DFT results

SnGeSe2 (No. 26) by rev-vdW-DF2 => volume 25.4 Å³ per atom
CaCoSb (No. 26) by DFT-PBE => magnetic moment 0.00 μB per atom
W2MoSi6 (C222) by DFT-HSE06 => theoretical smallest direct gap 1.033 eV
Sr2MnOF6 (Cc) by DFT-r2SCAN => largest spin moment on one atom 2.800 μB
Li3NO4 (Pnma) by DFT-PBE (remark: without LO-TO splitting) => highest zone-center phonon 1025 cm⁻¹
aluminum tantalate (No. 65) by DFT-PBE (remark: without LO-TO splitting) => highest zone-center phonon 821 cm⁻¹
LiLaIn6 (P4/mmm), +3% uniaxial strain along [110] by DFT-PBEsol => lowest optical phonon at the zone centre (negative if imaginary) 46.13 cm⁻¹
rock-salt lithium hydride, under uniaxial strain of +2% in the [111] direction, other dimensions fixed by HSE06@PBE => theoretical band gap 3.99 eV